DFT results

1. (101) Ta₄MnSi surface in No. 124, 7.8-Å-thick slab: GGA-PBEsol work function φ 4.32 eV
2. (112̄0) B8 aluminum monophosphide surface, 10.7-Å-thick slab: HSE work function φ 5.89 eV
3. (100) TaCoNi surface in No. 107, 7.8-Å-thick slab: DFT-LDA work function φ 4.52 eV
4. Au₈Ag, film with its surfaces parallel to the (110) planes, roughly 12 Å in thickness, corresponding to a {100} face of the cubic parent: HSE work function φ 4.92 eV
5. (101) BaRuP surface in No. 129, 11.2-Å-thick slab: HSE work function φ 3.13 eV
6. WCr₃, film with its surfaces parallel to the (110) planes, thickness: approx. 8 Å: r²SCAN work function φ 4.84 eV
7. (010) SrMg₅In₂ surface in No. 71, 8.7-Å-thick slab: TM work function φ 3.45 eV
8. (100) SrRu₂GeAs surface in No. 107, 6.3-Å-thick slab: HSE work function φ 3.90 eV
9. (101) AuCuIn₄ surface in No. 123, 14.8-Å-thick slab: WC work function φ 3.96 eV
10. Ag₂Cu₃, film with its surfaces parallel to the (101) planes, thickness of about 8 Å, with substitution of the outermost Ag by Ir: r²SCAN work function φ 4.85 eV
11. Ni₂AgSn, film with its surfaces parallel to the (100) planes, ~9 Å thick ({0001} of the parent hexagonal lattice), outermost Sn replaced by Bi: HSE work function φ 4.32 eV
12. SnGe₂Te₃ in No. 156, 2D slab, layer count 2: r2SCAN+rVV10 (remark: doubtful) work function φ 3.76 eV
13. (0001) Ni₃Ge₂ surface in No. 166, 6.1-Å-thick slab: HISS work function φ 4.79 eV
14. (100) Ag₂CuInS₄ surface in No. 82, 14.0-Å-thick slab: HSEsol work function φ 5.77 eV
15. (112̄0) BaPdGe₂ surface in No. 166, 8.6-Å-thick slab: HSE03+SOC work function φ 3.23 eV
16. (010) HfMoSb₄ surface in No. 8, 5.4-Å-thick slab: r²SCAN work function φ 4.32 eV
17. CaAgGe2, (010) film, about 8 Å thick (on the ordered crystal's own axes), with Au for the outermost Ag: HISS work function φ 4.19 eV
18. (0001) Li₂ZnSi surface in No. 194, 8.1-Å-thick slab: r²SCAN work function φ 2.21 eV
19. (100) Sr₂InAs₂ surface in No. 36, 4.3-Å-thick slab: r²SCAN work function φ 3.47 eV
20. (100) LaRhPtAl₂ surface in No. 129, 8.7-Å-thick slab: vdW-DF3-opt1 work function φ 3.97 eV
21. Mg4Ag5Zn in P4/mmm, (110) surface, 4.6 Å film: GGA-PBEsol work function φ 3.90 eV
22. MoNi2 in P6/mmm, (10-10) surface, 10.5 Å film: r2SCAN+rVV10 work function φ 4.94 eV
23. Ca3Ga4Si2, (110) film, about 8 Å thick (on the ordered crystal's own axes), with Y for the outermost Ca: vdW-DF-C09 work function φ 3.99 eV
24. TaMo2S6, neutral S vacancy (next to 2 Mo and 1 Ta) in a sheet, 27-atom cell: HSE work function φ 5.81 eV
25. (110) Ir₈Pd surface in No. 139, 11.5-Å-thick slab: GGA-PBEsol work function φ 5.68 eV
26. (100) CaNi₂Ga₂ surface in No. 129, 6.2-Å-thick slab: mBEEF work function φ 3.94 eV
27. CaMgLa2 in P4/mmm, (110) surface, 5.7 Å film: WC work function φ 2.19 eV
28. (100) Y₃Co surface in No. 62, 6.9-Å-thick slab: r²SCAN work function φ 2.50 eV
29. (101̄0) Ba₂Sr₇ surface in No. 164, 11.6-Å-thick slab: WC work function φ 0.83 eV
30. (010) La₃Pd₂Sn₄ surface in No. 12, 7.0-Å-thick slab: r²SCAN work function φ 3.68 eV
31. (001) Sc₄BBi₂ surface in No. 139, 7.5-Å-thick slab: DFT-LDA work function φ 2.98 eV
32. SrNiSi2 in R3m, (11-20) surface, 7.8 Å film: r2SCAN+rVV10 work function φ 3.40 eV